{"compound": "(101̄0) Ag₃Pt₂Sc₃ surface", "space_group": "P6̄2m", "system": "18.8 Å film", "method": "HSE06", "density of states within about 0.2 eV of the Fermi energy [states/eV per atom]": 0.533}
{"compound": "PtSe₂TaTe₂", "space_group": "P3̄m1", "system": "neutral Se-on-Pt antisite defect (Se_Pt), 24-atom cell", "method": "LDA", "density of states within about 0.4 eV of the Fermi energy [states/eV per atom]": 0.403}
{"compound": "HfTiS4", "system": "sheet", "method": "r2SCAN", "lattice parameter a [Å]": 3.544, "unit cell dimension b [Å]": 6.136, "thickness between the outermost atoms [Å]": 2.868}
{"compound": "Cr23C6", "space_group": "Fm-3m", "system": "Ca substituting for Cr (12-fold site), 1 in 23", "method": "PBEsol", "density of states within about 0.4 eV of the Fermi energy [states/eV per atom]": 0.830}
{"compound": "Sb₂VZr₆", "space_group": "P6̄2m", "method": "WC", "density of states within about 0.4 eV of the Fermi energy [states/eV per atom]": 0.859}
{"compound": "C₃HfZr₂", "system": "slab cut parallel to the (101̄0) plane, about 11 Å thick ({211} on the underlying cubic axes), with Si for the outermost C", "method": "HSE06", "density of states within about 0.2 eV of the Fermi energy [states/eV per atom]": 0.254}
{"compound": "RbS₂Sc", "system": "slab cut parallel to the (112̄0) plane, about 10 Å thick, with K for the outermost Rb", "method": "PBEsol", "⟨d_NN⟩ [Å]": 2.673, "thickness between the outermost atoms [Å]": 8.291, "distance from a substituted site to the nearest host atom in the film [Å]": 3.384}
{"compound": "Li2CoSnS4", "space_group": "Pc", "system": "Zn substituting for Li (site 2 of 2), 1 in 8", "method": "r2SCAN", "lattice parameter a [Å]": 6.358, "cell parameter along the c axis [Å]": 10.12, "mean distance between the dopant and its 4 nearest neighbours [Å]": 2.363, "per-atom volume change ΔV/V_0 [%]": -0.676}
{"compound": "(101) AsCaFRh surface", "space_group": "P4/nmm", "system": "10.8 Å film", "method": "HSE06", "remark": "doubtful", "WF [eV]": 4.05}
{"compound": "CCaFe", "space_group": "P4/nmm", "method": "MACE-MPA-0 (machine-learned potential)", "shear modulus (VRH average) [GPa]": 34.97, "Hill Young's modulus E_H [GPa]": 88.01, "elastic constant C11 [GPa]": 179.9, "elastic constant C12 [GPa]": 29.56, "elastic constant C13 [GPa]": 24.56, "elastic constant C33 [GPa]": 75.11}
{"compound": "CuPd₁₂Sn₆", "space_group": "R3̄", "system": "neutral interstitial N atom (Nᵢ), 38-atom cell, from the pure elements", "method": "r2SCAN", "E_f [eV]": 2.28}
{"compound": "Sc₃Zr", "space_group": "P6̄m2", "system": "Nb atom occupying a Zr lattice site (Nb_Zr), 1 in 9", "method": "r2SCAN+SOC", "density of states within about 0.4 eV of the Fermi energy [states/eV per atom]": 1.513}
{"compound": "BiLa₃Se₂", "space_group": "P3̄m1", "system": "I atom occupying a Se lattice site (I_Se), 1 in 8", "method": "r2SCAN", "substitution energy E_sub [eV]": 1.91}
{"compound": "CsHgLiSe₂", "space_group": "I4̄m2", "system": "Co atom occupying a Li lattice site (Co_Li), 1 in 5", "method": "SOGGA", "calculated highest occupied to lowest unoccupied eigenvalue gap [eV]": 0.000}
{"compound": "Ga₄Zr₅", "space_group": "P6₃/mcm", "system": "Hg atom occupying a Ga lattice site (Hg_Ga) (8-fold site), 1 in 16", "method": "r2SCAN", "lattice parameter a [Å]": 8.400, "cell parameter along the c axis [Å]": 5.754, "mean distance between the dopant and its 8 nearest neighbours [Å]": 2.873, "per-atom volume change ΔV/V_0 [%]": 0.563}
{"compound": "AgCu₂GaS₄", "space_group": "I4̄2m", "system": "P atom occupying a S lattice site (P_S), 1 in 16", "method": "PBEsol", "substitution energy E_sub [eV]": 1.11}
{"compound": "(010) Al₆Fe₅Mn surface", "space_group": "Cmmm", "system": "18.2 Å film", "method": "PBEsol", "net spin moment [Bohr magnetons per atom]": 0.57}
{"compound": "PS₄V", "space_group": "C2/m", "method": "r2SCAN+D3(BJ)", "calculated bandgap [eV]": 0.00}
{"compound": "Fe₂Pd₅Pt₅", "space_group": "C2/m", "system": "neutral vacant Pd site (Va_Pd) (next to 2 Fe, 4 Pd and 6 Pt), 36-atom cell, from the pure elements", "method": "PBEsol", "E_f [eV]": 1.41}
{"compound": "ScGa3Al2N6", "space_group": "P-4m2", "system": "neutral Ga-on-Sc antisite, 48-atom cell", "method": "HSE06", "calculated widest gap in the density of states around E_F [eV]": 3.771, "calculated highest occupied to lowest unoccupied eigenvalue gap [eV]": 3.771}
{"compound": "(001) monoclinic NaS₂Sb surface", "system": "14.2 Å film", "method": "PET-OMAD-S+D3(BJ) (machine-learned potential)", "surface energy σ [J m-2]": 0.53}
{"compound": "orthorhombic PW", "method": "HSE06", "density of states within about 0.4 eV of the Fermi energy [states/eV per atom]": 0.311}
{"compound": "AsBr₆Fr₂Na", "space_group": "Fm3̄m", "system": "neutral vacant Fr site (Va_Fr), 40-atom cell", "method": "LDA", "calculated widest gap in the density of states around E_F [eV]": 2.345, "calculated highest occupied to lowest unoccupied eigenvalue gap [eV]": 0.000}
{"compound": "ordered In₀.₁₂₅Ga₀.₈₇₅As", "space_group": "Pm", "system": "neutral interstitial H atom (Hᵢ), 32-atom cell", "method": "optPBE-vdW", "calculated highest occupied to lowest unoccupied eigenvalue gap [eV]": 0.000}